First-principles data

Compound & System & Method & Remark & Mean out-of-plane polar shift between the cation and anion sublattices in the bulk [Å] \\
\hline
wurtzite-phase Zn0.67Mg0.33O (0001) layer between two grounded Hf (0001) contacts & monodomain ordered-alloy slab of 8 cation planes, minority cations forming zigzag chains, hcp Hf strained to be commensurate with the slab & r2SCAN+rVV10 & not checked against measurements & 0.61 \\
(0001)-oriented wurtzite Al0.75Y0.25N between short-circuited carbon-terminated TaC(111) electrodes & monodomain ordered-alloy ferroelectric (zigzag minority-cation chains) 8 cation layers thick, B1 TaC constrained to its in-plane lattice, abrupt interfaces & r2SCAN+rVV10 & not checked against measurements & 0.57 \\